Ti3WRu2 (P4/mmm), (110) surface, 4.3 Å film | r²SCAN | average DOS within approximately ±0.2 eV of the Fermi level 0.977 states/eV per atom
H3OBr (R3m, rhombohedral), N substituting for O, 1 in 9 | CAM-B3LYP (remark: doubtful: differences from other cells or methods may come from unequal k-meshes, smearings or other settings) | max. atomic spin moment ms 0.321 μB
ordered GaSe0.5S0.5, neutral Se antisite on the Ga site (next to 1 Ga, 1 S and 2 Se) in a sheet, 32-atom cell | HSE (remark: doubtful) | electron affinity (EA) 4.83 eV
Sc5Ga2Te (Fmmm), neutral Ga vacancy, 32-atom cell | r²SCAN | average DOS within approximately ±0.4 eV of the Fermi level 1.074 states/eV per atom